First-principles data

Sb2Te3, primary Te recoil, tetradymite, 140-atom cell, T = 0 K, lattice relaxed with r2SCAN+rVV10, knock-on atom with 3 Sb neighbours, direction about 3° from pointing straight at one of them, 3° from pointing straight at a bonded neighbour, 53° to the c axis, 0.2 Å miss distance from the Sb atom 3.0 Å ahead by r²SCAN molecular dynamics (remark: not checked against measurements; may depend on the cell's size, as an interstitial ended nearer an image of its vacancy; a replacement chain ran right across the periodic cell, so a large crystal's damage may differ) → threshold displacement energy (for any lasting damage) 34.2 eV, threshold displacement energy (for a Frenkel pair, not necessarily of the struck atom) 34.2 eV
SiO2, primary Si recoil, 180-atom α-quartz-type supercell at 0 K, primary knock-on atom with 4 bonded O neighbors, impulse tilted approx. 3° from [10-10] and 50° from the direction toward one of them, O atom at forward distance 4.0 Å and perpendicular distance 1.0 Å by r²SCAN molecular dynamics (remark: this method missed its lab check in oxides; may depend on what counts as a vacant site) → threshold displacement energy (for a Frenkel pair, not necessarily of the struck atom) 59.0 eV
GaN (P63mc), recoiling Ga atom, wurtzite structure, bonded to 4 N, 192-atom cell at 0 K, kicked about 3° off the line of one of its bonds, towards that neighbour, 3° from pointing at a bonded neighbour, 108° from the c axis, on a line that passes 0.1 Å from the N atom 1.9 Å ahead by r²SCAN molecular dynamics (remark: not checked against measurements) → threshold displacement energy (for any lasting damage) 26.0 eV, threshold displacement energy (for a Frenkel pair, not necessarily of the struck atom) 26.0 eV
Al2O3, primary Al recoil, corundum structure, PKA coordinated by 6 O, 190-atom supercell at 0 K, recoil direction [0.22 -0.47 0.25 1], 41° from the direction to a bonded neighbor, impact parameter 0.7 Å with the Al atom 2.6 Å ahead by r²SCAN molecular dynamics (remark: this method missed its lab check in oxides; an atom ends near the limit at which its site counts as vacant; not every stronger kick left damage) → threshold displacement energy (for a Frenkel pair, not necessarily of the struck atom) 37.4 eV
Si2N2O, primary Si recoil, sinoite-type lattice with c < b < a, bonded to 3 N, 1 O, 200-atom cell at 0 K, recoil direction about 3° from [100] and 59° from a bond to a neighbour, its line 1.5 Å off the N atom 0.9 Å ahead by r²SCAN molecular dynamics (remark: this method missed its lab check in oxides; a lower window of damage may have been missed) → threshold displacement energy (for any lasting damage) 49.1 eV, threshold displacement energy (for a Frenkel pair, not necessarily of the struck atom) 49.1 eV